DFT results

With DD-PBE0 on HSE06 geometries, we obtain for a nearest-neighbor Fe_Ga–Sc_Ga pair in GaN (gallium(III) nitride) (charge 0, spin 5/2, about C1 symmetry, nucleus: Fe with 4 N at 1.94 to 1.97 Å, part of the defect and with the most spin) (remark: transition-metal guests' couplings missed their lab check; the orbital term is left out, and may be large) an isotropic hyperfine constant a of iron-57 of -14.5 MHz and a ⁵⁷Fe dipolar hyperfine parameter A_dip (A∥ = A_iso + 2A_dip) of 0.10 MHz.